DFT results

- BGa₃Ge₃H₄Na₄O₁₂ sodalite, T/K = 300: DFT-r2SCAN Γ_4ph as a percentage of Γ_total for heat-carrying phonons 9, percentage contribution of tunneling to thermal conductivity 13
- tetragonal AsCuGa₂S₂ (space group I-4m2): DFT-r2SCAN square root of the per-axis mean-square displacement (MSD) of Cu at 0 K 0.053 Å, square root of the per-axis mean-square displacement (MSD) of Ga at 0 K 0.043 Å, square root of the per-axis mean-square displacement (MSD) of As at 0 K 0.040 Å, square root of the per-axis mean-square displacement (MSD) of S at 0 K 0.049 Å
- monoclinic InIr₂Ti₆ (space group C2/m), 193Ir Mössbauer parameters: DFT-r2SCAN quadrupolar splitting for Ir 1.83 mm/s, Vzz at the Ir nucleus 11.3 ×10²¹ V/m², asymmetry parameter η of the Ir EFG tensor 0.55
- tetragonal Ir₄Zn (space group I4/m): DFT-r2SCAN Vzz at the Ir nucleus 7.37 ×10²¹ V/m², asymmetry parameter η of the Ir EFG tensor 0.75, absolute value of the nuclear quadrupole coupling constant of iridium 145 MHz, Ir NQR frequency ν_NQR (highest line) 79.2 MHz